compound; space group; case; functional; remark; result
beta-calcium nitride; -; (0001) slab, top layer N, then 3 Ca, from the bulk band edges; DFT-r2SCAN; -; ionisation energy 2.7 eV
TiRuSi; Ima2; (011) slab, top layer 2 Ru, then 2 Si and Ti and, on the other side, top layer Si, then Ti2Ru2; DFT-r2SCAN; -; "averaged surface energy E_surf 2.69 J/m2; mean tensile surface stress τ (in-plane average) 2.5 N/m"
rutile SnO2; P42/mnm; Ga on Sn's site next to N on O's site; DFT-r2SCAN; "Ga_Sn–N_O(+4) may not be converged; N_O(+4) may not be converged; the host may rearrange around N_O(+4)"; binding energy of the complex (positive = bound) for (Ga_Sn–N_O)^4+ from Ga_Sn^0 + N_O^4+ 4.02 eV
Zr4Al3C6; P63/mmc; neutral zirconium-site vacancy (VZr), 4e site (0, 0, 0.12), under Zr-rich conditions; DFT-r2SCAN; -; "ΔEf without atomic relaxation 8.52 eV; change in total magnetization 0.0 μB"